Simulation summary

We ran DFT-r2SCAN on BaY3Ru (Pmma) and found that its modulus of the ruthenium nuclear quadrupole coupling e²Qq/h is 110 MHz and its max. NQR freq. (Ru) is 32.3 MHz.
We ran r²SCAN+U on NaSr3MoO6 (C2/c, No. 15) and found that its modulus of the molybdenum nuclear quadrupole coupling e²Qq/h is 3.97 MHz and its max. NQR freq. (Mo) is 1.19 MHz.
We ran DFT-r2SCAN on Ca2IrIn8 (P4/mmm, No. 123) and found that its modulus of the iridium nuclear quadrupole coupling e²Qq/h is 27.5 MHz and its max. NQR freq. (Ir) is 13.7 MHz.
We ran r²SCAN+rVV10 on BaAu2P (I-4m2, No. 119) and found that its modulus of the gold nuclear quadrupole coupling e²Qq/h is 606 MHz, its max. NQR freq. (Au) is 324 MHz, its Vzz(P) is 0.06 ×10²¹ V/m² and its EFG asymmetry parameter η at the P site is 0.00.
We ran DFT-r2SCAN on La8PdGe2 (C2/m, No. 12) and found that its modulus of the germanium nuclear quadrupole coupling e²Qq/h is 11.8 MHz and its max. NQR freq. (Ge) is 1.97 MHz.
We ran DFT-r2SCAN on Hf2AuC (P6_3/mmc, No. 194) and found that its modulus of the gold nuclear quadrupole coupling e²Qq/h is 570 MHz, its max. NQR freq. (Au) is 285 MHz and its Vzz(C) is 0.05 ×10²¹ V/m².
When CaIrAs (I41md) is calculated with DFT-r2SCAN, the modulus of the iridium nuclear quadrupole coupling e²Qq/h is 402 MHz and the max. NQR freq. (Ir) is 222 MHz.
We ran DFT-r2SCAN on LaIrPF (P4/nmm, No. 129) and found that its modulus of the iridium nuclear quadrupole coupling e²Qq/h is 205 MHz and its max. NQR freq. (Ir) is 102 MHz.
We ran DFT-r2SCAN on VNiRhIr (Pmmm, No. 47) and found that its modulus of the iridium nuclear quadrupole coupling e²Qq/h is 216 MHz and its max. NQR freq. (Ir) is 112 MHz.
When La2Pt3AuZn4 (P-4m2, No. 115) is calculated with DFT-r2SCAN, the modulus of the gold nuclear quadrupole coupling e²Qq/h is 162 MHz and the max. NQR freq. (Au) is 80.9 MHz.
When BaIrZn2Al (P4/mmm) is calculated with DFT-r2SCAN, the modulus of the iridium nuclear quadrupole coupling e²Qq/h is 108 MHz and the max. NQR freq. (Ir) is 53.8 MHz.
We ran DFT-r2SCAN on MnIrPt6 (C2/m, No. 12) and found that its modulus of the iridium nuclear quadrupole coupling e²Qq/h is 58.1 MHz and its max. NQR freq. (Ir) is 30.4 MHz.